Formula  Symmetry  System  Method  Remark  Result
Sc$_{3}$Ru$_{2}$Ir  -  (10-10)-cut slab, ~8 Å slab cut parallel to {211} of the cubic parent structure, with Pt occupying the outermost Ir sites  r²SCAN  -  DOS within ~0.2 eV of E$_{F}$ 0.501 states/eV per atom
InGa$_{2}$P$_{2}$Sb  Imm2  (100) slab, 8.1 Å thin film  r²SCAN  -  conduction band minimum below the vacuum level 3.92 eV
Mg$_{2}$GeO$_{4}$ (magnesium orthogermanate)  Pbam  (010) slab, 9.0 Å thin film  rigid-ion Morse (force field)  -  E$_{surf}$ 1.58 J/m²
Mg$_{2}$GeSe$_{4}$  I-42m  (101) slab, 10.5 Å thin film  TASK  -  ionization energy 6.55 eV
Ni5Cu4  I4/mmm  -  BEEF-vdW  doubtful: it includes the strain energy of another functional's geometry  ΔH$_{f}$ 0.06 eV/atom
LiFeCl4  I-4  Cd substituting for Li, 1 in 5  PBEsol  -  net magnetic moment of the simulation cell (spin only) 24 μ_B; largest local spin magnetic moment μ$_{spin}$ 3.658 μ_B
MgPb$_{3}$S$_{3}$Se  R3m  neutral Mg antisite on the Pb site (site 1 of 3), cell size N$_{atoms}$ = 32  LDA  -  theoretical largest energy gap near the Fermi level 0.477 eV; theoretical HOMO-LUMO gap 0.477 eV
cubic lanthanum sesquioxide  -  W substituting for La (site 1 of 2), site fraction 1/16  HSE06  doubtful: it includes the strain energy of another functional's geometry  ΔE$_{sub}$ 6.95 eV